Simulation summary

Q: What does LAK on r²SCAN geometries give for Be-doped 4H-SiC (P6₃mc, 1.56% of C sites substituted, 7.6×10²⁰ cm⁻³) (charge-neutral periodic doping, quasicubic site bonded to 4 silicon atoms, cell fixed to the undoped r2SCAN lattice, dopant site symmetry 3m, no spin-orbit interaction) (remark: not checked against measurements; another form is close in energy, and other methods may prefer it; the valence band edge is ill-defined)?
A: The calculated mean energy of the second-lowest minority-spin Be p level in the gap (above the valence band edge) is 1.59 eV, the calculated bottom of the second-lowest minority-spin Be p level in the gap (above the valence band edge) is 1.37 eV, the calculated top of the second-lowest minority-spin Be p level in the gap (above the valence band edge) is 1.77 eV, the filling of the second-lowest minority-spin Be p level in the gap is 0.0 % and the share on Be of the second-lowest minority-spin Be p level in the gap is 26 %.